DFT results

crystal  space group  case  theory  distance from Si to its farthest first-shell neighbor [Å]  mean transverse strain ε_trans [%]
monoclinic NiCoRu2Si8  Cm  -1% strain applied along the [010] axis  DFT (PBEsol)  2.815  0.369